r2SCAN predicts that Sn2MgSr (space group P4/mmm, No. 123) has a ρ × λ (worst axis) of 15.5 ×10⁻¹⁶ Ω m².
r2SCAN gives CuRhTi (space group C2/c, No. 15) an average atomic basin volume of titanium from Bader analysis of 9.5 Å3, an average atomic basin volume of rhodium from Bader analysis of 18.6 Å3 and an average atomic basin volume of copper from Bader analysis of 13.4 Å3.